Simulation summary

At the r2SCAN+rVV10 level, a surface Al atom (bonded to 3 N, and to Cl of the adsorbate; 0.1 Å below the adsorbate-free surface's top heavy atom; one of 2 alike) beside intact adsorbed Si2Cl6 on bare (10-10) face of AlN (surface coverage 1.08 nm⁻²) (remark: at best metastable, as a reacted form is lower) shows a shortest Al-N bond distance of 1.77 Å, a largest bond length d(Al–N) of 1.85 Å and a substrate–adsorbate bond distance d(Al–Cl) of 2.58 Å.